{"compound": "In4SnBi4 (110)", "space_group": "I4/m", "method": "r2SCAN", "remark": "on (110), C next to In, O to Bi and In", "r2SCAN CO2(g) dissociative chemisorption barrier [eV]": 1.665, "E_TS for CO2 dissociation in r2SCAN [eV]": 1.67}
{"compound": "Ti6InBi (211)", "space_group": "Pm-3", "method": "r2SCAN", "remark": "on (211), with the saddle 3.77 eV below the gas", "r2SCAN CO2(g) dissociative chemisorption barrier [eV]": 0.00}
{"compound": "orthorhombic Ni2Si (210)", "method": "r2SCAN", "remark": "on (210), C nearest to Ni, O to Si", "r2SCAN CO2(g) dissociative chemisorption barrier [eV]": 0.596}
{"compound": "Ba2MgCu2 (0001)", "space_group": "R-3m", "method": "r2SCAN", "remark": "on (0001), with the saddle 1.74 eV below the gas", "r2SCAN CO2(g) dissociative chemisorption barrier [eV]": 0.00}
{"compound": "Ti4Cu2In5 (10-1)", "space_group": "P2/m", "method": "r2SCAN", "remark": "on (10−1), nearest to Ti", "r2SCAN CO2(g) dissociative chemisorption barrier [eV]": 0.259}
{"compound": "BaAuAs", "space_group": "P63/mmc", "system": "(0001) surface", "method": "r2SCAN", "remark": "on (0001), next to Ba", "r2SCAN CO2(g) dissociative chemisorption barrier [eV]": 0.011, "r²SCAN barrier height ΔE‡ for dissociating adsorbed CO2 [eV]": 1.04, "E_TS for CO2 dissociation in r2SCAN [eV]": 0.01, "r²SCAN co-adsorption energy of adjacent CO2 fragments [eV]": -0.01}
{"compound": "Cu6PbSn (001)", "space_group": "Pmm2", "method": "r2SCAN", "remark": "on the CuPb side of (001), nearest to Cu", "r2SCAN CO2(g) dissociative chemisorption barrier [eV]": 1.152, "r²SCAN barrier height ΔE‡ for dissociating adsorbed CO2 [eV]": 1.26, "E_TS for CO2 dissociation in r2SCAN [eV]": 1.15, "r²SCAN co-adsorption energy of adjacent CO2 fragments [eV]": 0.85}
{"compound": "PrIn2Sn", "space_group": "P4/mmm", "system": "(111) surface", "method": "r2SCAN", "remark": "on (111), C next to In, O to In and Pr", "r2SCAN CO2(g) dissociative chemisorption barrier [eV]": 0.684, "r²SCAN barrier height ΔE‡ for dissociating adsorbed CO2 [eV]": 1.00, "E_TS for CO2 dissociation in r2SCAN [eV]": 0.68}
{"compound": "tetragonal WSi2 (101)", "method": "r2SCAN", "remark": "on (101), nearest to Si", "r2SCAN CO2(g) dissociative chemisorption barrier [eV]": 0.707}
{"compound": "LaCu2Sn2", "space_group": "P4/nmm", "system": "(001) surface", "method": "r2SCAN", "remark": "on the La side of (001)", "r2SCAN CO2(g) dissociative chemisorption barrier [eV]": 0.00}
{"compound": "Fe3Ir5", "space_group": "Cmmm", "system": "(221) surface", "method": "r2SCAN", "remark": "on (221), C nearest to Ir, O to Fe", "r2SCAN CO2(g) dissociative chemisorption barrier [eV]": 0.062}
{"compound": "Pr2Sn3Bi (010)", "space_group": "Cmmm", "method": "r2SCAN", "remark": "on the second side of (010), with the saddle 0.11 eV below the gas", "r2SCAN CO2(g) dissociative chemisorption barrier [eV]": 0.00}